Calculated properties

Task: estimate the HSE06 on r2SCAN geometries result for a Ga atom (with a share of the trapped electrons; neighbours O at 1.91, 1.95 and 2.05 Å; nearest metal Zn at 2.39 Å; 2.9 Å from the defect) at interstitial H (charge -1; as a hydroxyl; nearest metals Ga at 2.4 Å, Ga at 2.6 Å, Ga at 2.9 Å, Zn at 3.0 Å and Ga at 3.1 Å) in amorphous gallium zinc oxide with an atomic Ga:Zn ratio of 2:1 (remark: such values missed their lab check; a learned potential made the glass; metals trap two of the electrons).
Answer: NQCC C_Q for Ga-71 -30.0 MHz and asymmetry η_Q of the quadrupole coupling tensor 0.73